Calculated properties

Ga4CO4 in I-4, tetragonal, uniaxial [110] strain of +1% by PBEsol -> energy relative to the unstrained structure 0.465 meV per atom, applied uniaxial stress (σ > 0 for tension) 1.170 GPa
InHF2 in C2/m, monoclinic by r2SCAN -> volume 18.8 Å^3/atom
Ti4CoAg in P4/mmm, tetragonal by PBEsol -> volume 15.2 Å^3/atom
TaIrRhAl in R3m, rhombohedral by HISS -> computed E_g 0.00 eV